Simulation summary

compound; case; method; remark; result
the reaction MoOI* → MoI* + O* on Mo/Si-terminated tetragonal MoSi2(110); -; harmonic transition-state theory on RPBE//rev-vdW-DF2; the saddle has no imaginary mode on a rigid slab; "log10 of the forward rate constant in s⁻¹ (200 °C) -0.4; log10 of the forward rate constant in s⁻¹ (300 °C) 1.8; log10 of the forward rate constant in s⁻¹ (400 °C) 3.4; log10 of the backward rate constant in s⁻¹ (300 °C, per site at unit coverages) 9.1"
Si(OSiH3)2(SiH3)-H + OH⁻ + N(CH3)4⁺ (aq), Si-H bond cleavage (Si native oxide cluster model); extra explicit H2O: 3, etchant: 1 mol/L, preassociated, mechanism: associative; ωB97M-V/C-PCM//B3LYP-D4; this method missed its lab check; "Gibbs energy of the reactant complex relative to the separated reactants (25 °C) 25.6 kJ/mol; Gibbs energy of the first transition state relative to the separated reactants (Si-O forms and H transfer, 25 °C) 27.0 kJ/mol; Gibbs energy of the first intermediate relative to the separated reactants (adduct, 25 °C) -17.0 kJ/mol; Gibbs energy of the second transition state relative to the separated reactants (Si-H breaks, 25 °C) 13.7 kJ/mol; Gibbs energy of the second intermediate relative to the separated reactants (with the bond broken and a new group on the center, 25 °C) 0.1 kJ/mol; Gibbs energy of the product complex relative to the separated reactants (25 °C) -119.6 kJ/mol"
2×1-reconstructed Ge(001), otherwise H-terminated; "reaction SiH2Cl2(g) → SiH2Cl* + Cl* (dissociative adsorption; SiH2Cl goes to the Ge atom and Cl to the Sn atom) at neighbouring atoms of two dimers in one row (bare Ge and bare Sn), periodic surface cell, 2.56 nm²"; r2SCAN+rVV10; this method missed its lab check on barriers; "activation barrier (from the adsorbed state) 0.50 eV; transition-state energy (relative to the separated reactants) -0.01 eV; reverse barrier 1.66 eV; overall barrier (largest rise from any state to a later one) 0.50 eV"
α-cristobalite SiO2(101) with 4.9 single silanols per nm²; "band of the bend of OH bonded to Hf and Si (mixed with the Si-O stretch of O bonded to Hf and Si; one mode per cell) at the reacting site after the step O-HfCl2(OH)* + H2O → O-HfCl(OH)2* + HCl (earlier: HfCl4 binds at O-H and loses Cl as HCl, then H2O replaces the grafted group's Cl with OH, releasing HCl), 1.6 nm² cell"; r2SCAN+rVV10; "not checked against measurements; the product may have lower forms"; infrared intensity (per cell, field normal to the surface) 330 km/mol
SiH3N(CH3)2–NiSi(010) adsorption system (nickel/silicon surface termination, Miller indices in the b < a < c setting); -; r2SCAN+rVV10//rev-vdW-DF2; "the same calculation in rev-vdW-DF2 missed its lab check on binding energies; some starts fell apart, so it may be short-lived"; "harmonic free energy of adsorption at 10 Pa (200 °C) -0.60 eV; harmonic free energy of adsorption at 10 Pa (300 °C) -0.30 eV; harmonic free energy of adsorption at 10 Pa (400 °C) 0.00 eV"
the gas-phase protolysis TiBr3I + HI → TiBr2I2 + HBr; -; ωB97X-D3(BJ); -; "reaction entropy at 298 K and 1 bar 1.4 J/(mol K); zero-point contribution to the reaction enthalpy 1.3 kJ/mol"
Hf0.5Zr0.5O2:Er (Pca2₁, 6.25% cation-site substitution, 1.56% of O sites vacant for charge balance); (111) film, -2% biaxial strain, one Hf15Zr15Er2O63 SQS, lowest-barrier unconstrained switching path found, 32 f.u.; HSE06 on r2SCAN+rVV10 geometries; 4f levels left out; calculated band gap (at the transition state) 4.8 eV
hydroxylated hexagonal La2O3(0001) with a surface OH concentration of 10.0 × 10¹⁴ cm⁻²; F atom (bonded to 3 La of the surface) of reacted F2 (split into 2 × F (on La)), 0.83 nm⁻² coverage; r2SCAN ΔSCF on r2SCAN+rVV10 geometries; "not checked against measurements; one of several forms of this termination; the surface is metastable, as it has a lower form; other products may be lower; a little less sure, as it converged slowly"; "core-level F 1s binding-energy shift (relative to F bonded to F in gaseous F2) -9.26 eV; final-state (screening) part of the F 1s shift (relative to F bonded to F in gaseous F2) -3.11 eV"